Calculated properties

## AgC$_{4}$N$_{3}$ (silver(I) tricyanomethanide) in Ima2, #46
r2SCAN+D3(BJ) results
strong-absorption edge at α = 10 × 10⁴ cm⁻¹: 3.914 eV
R(589 nm): 11.67 %
index of refraction n for 589 nm light: 2.038
k at 589 nm: 0.000
index of refraction n for 193 nm light: 1.144
k at 193 nm: 0.663